r2SCAN on r2SCAN+rVV10 geometries gives a C atom (in C5H15N2Si; bonded to 3 H and N; one of 4 alike) of the adsorbed product of the step O-H* + SiMe2(NMe2)2 → O-SiMe(NMe2)2* + CH4 on a-SiO2 (4.1 OH/nm²) (coverage = 0.69/nm2) (remark: one small patch, and a learned potential made the glass; the surface is metastable, as it has a lower form; the product may have lower forms) a Bader atomic charge q(C) in the electronic ground state of 0.43 e, a Bader charge on C in the core-hole state, including the charge of the hole of -0.76 e, an adsorbate's uptake of Bader electrons in response to core ionisation (overstates the charge transfer) of 0.05 and a spread of initial-state C 1s binding-energy shifts over like sites (maximum minus minimum) of 0.43 eV.